ordered In0.4Ga0.4Al0.2Sb [R3m] was studied in DFT-HSE06, where its formation energy equals -0.23 eV/atom.